crystal & method & remark & binding energy of the free neutral atom to the sheet (positive if bound) [eV] \\
\hline
adsorbed Ti atom on suspended monolayer WS$_2$ (2H phase) under 2% biaxial compression & r2SCAN+rVV10 & the same atoms are lower as another defect; not checked against measurements & 1.84 \\